| Compound | Space group | Method | Bulk modulus [GPa] |
|---|---|---|---|
| orthorhombic KGeON | Pca2_1 | r2SCAN | 82 |
| tetragonal intermetallic Tb3Zn2 | I4/mmm | r²SCAN+rVV10 | 57 |
| AgGePS | Pca21 | r2SCAN | 65 |
| orthorhombic niobium aluminum carbide Nb4AlC2 | Cmcm | r2SCAN | 215 |